Simulation summary

| compound | space group | case | functional | result |
|---|---|---|---|---|
| InMgCa | No. 139 | - | DFT-PBEsol | c-axis resistivity–mean free path product 22.00 10⁻¹⁶ Ω m² |
| Mg5Pd | No. 189 | - | DFT-PBEsol | c-axis resistivity–mean free path product 10.66 10⁻¹⁶ Ω m² |
| ScHf3Nb2 | P-62m | - | DFT-PBEsol | c-axis resistivity–mean free path product 14.89 10⁻¹⁶ Ω m² |
| Ga2Ag2MgSr | No. 164 | - | DFT-PBEsol | c-axis resistivity–mean free path product 32.68 10⁻¹⁶ Ω m² |
| ZnPd2MgLa | No. 119 | - | DFT-PBEsol | c-axis resistivity–mean free path product 14.98 10⁻¹⁶ Ω m² |
| Sn3NiBa | No. 107 | with the lattice vectors of SrNiSn3 | DFT-PBEsol | c-axis resistivity–mean free path product 24.45 10⁻¹⁶ Ω m² |
| Ga2AlCo2 | No. 164 | - | DFT (r2SCAN) | c-axis resistivity–mean free path product 9.353 10⁻¹⁶ Ω m² |
| ZrSc4Zn | No. 123 | - | DFT (r2SCAN) | c-axis resistivity–mean free path product 18.97 10⁻¹⁶ Ω m² |
| InSr3O | No. 221 | biaxial ε∥ = -1%, (001) plane | DFT (r2SCAN) | c-axis resistivity–mean free path product 26.70 10⁻¹⁶ Ω m²; E_strain 0.518 meV atom⁻¹; average in-plane stress (tensile positive) -0.381 GPa |
| TiSiSb | No. 129 | - | DFT (r2SCAN) | c-axis resistivity–mean free path product 37.16 10⁻¹⁶ Ω m² |
| LaCu | P63/mmc | on the lattice of LaIr | DFT-PBEsol | c-axis resistivity–mean free path product 15.18 10⁻¹⁶ Ω m² |
| TaMo5 | P4/mmm | - | DFT (r2SCAN) | c-axis resistivity–mean free path product 8.113 10⁻¹⁶ Ω m² |
| Al3Ru2Rh | No. 123 | - | DFT (r2SCAN) | c-axis resistivity–mean free path product 10.36 10⁻¹⁶ Ω m² |
| SnCd2LaGe | No. 107 | - | DFT-PBEsol | c-axis resistivity–mean free path product 14.86 10⁻¹⁶ Ω m² |
| MgZn | No. 166 | - | BEEF-vdW | c-axis resistivity–mean free path product 8.576 10⁻¹⁶ Ω m² |
| BaMgAg2Si | I-4m2 | on the lattice of BaMgAg2Al | DFT (r2SCAN) | c-axis resistivity–mean free path product 33.92 10⁻¹⁶ Ω m² |